{"formula": "rhombohedral Al6Ge5(10-11)/monoclinic YTaO4(001)", "xc": "r2SCAN+rVV10", "work of separation [J/m²]": 1.33, "shortest distance across [Å]": 1.82, "interface dipole [eV]": 0.88}
{"formula": "trigonal BaMg2Sb2(0001)/hexagonal WS2(0001)", "xc": "r2SCAN+rVV10", "work of separation [J/m²]": 0.37, "shortest distance across [Å]": 2.82, "interface dipole [eV]": 0.00}
{"formula": "La(001) on VB(111) (CrB structure)", "xc": "r2SCAN+rVV10", "work of separation [J/m²]": 2.97, "work of adhesion (at most twice the metal's surface energy) [J/m²]": 1.68, "contact angle [degrees]": 0, "spacing [Å]": 2.15}
{"formula": "hexagonal MnAs(10-10)/trigonal Ag2F(10-10)", "xc": "r2SCAN+rVV10", "work of separation [J/m²]": 1.26, "shortest distance across [Å]": 2.04, "contact potential [eV]": -0.08}
{"formula": "hexagonal Hf3Al3C5(0001)/rhombohedral BaTiO3(11-20)", "xc": "r2SCAN+rVV10", "remark": "this method failed a lab check: work of separation", "work of separation [J/m²]": 2.09}
{"formula": "rhombohedral BaTiO3(11-20)/ferroelectric orthorhombic HfO2(110)", "xc": "r2SCAN+rVV10", "work of separation [J/m²]": 2.15, "shortest distance across [Å]": 1.93, "interface dipole [eV]": 0.36}
{"formula": "Ag(001) on B-ended NbB2(0001) (aluminium diboride structure)", "xc": "r2SCAN+rVV10", "work of separation [J/m²]": 2.45, "work of adhesion (at most twice the metal's surface energy) [J/m²]": 2.45, "contact angle [degrees]": 27, "spacing [Å]": 2.23}
{"formula": "hexagonal AuSn(10-11)/B3 BeTe(110)", "xc": "r2SCAN+rVV10", "remark": "this method failed a lab check: work of separation", "work of separation [J/m²]": 0.63}
{"formula": "C49 ZrSi2(001)/B2 NdCd(110)", "xc": "r2SCAN+rVV10", "work of separation [J/m²]": 2.18, "shortest distance across [Å]": 2.60, "contact potential [eV]": 1.01}
{"formula": "cubic LaRu2(111)/rhombohedral Al2O3(0001)", "xc": "r2SCAN+rVV10", "remark": "this method failed a lab check: work of separation", "work of separation [J/m²]": 1.97}
{"formula": "R-3m Bi(0001) on Pm-3m BaMoO3(110)", "xc": "r2SCAN+rVV10", "work of separation [J/m²]": 0.46, "shortest distance across [Å]": 3.09, "contact potential [eV]": 0.82}
{"formula": "Pm-3m Ni3Si(100) on R-3m NaN3(01-12)", "xc": "r2SCAN+rVV10", "remark": "this method failed a lab check: work of separation", "work of separation [J/m²]": 0.78}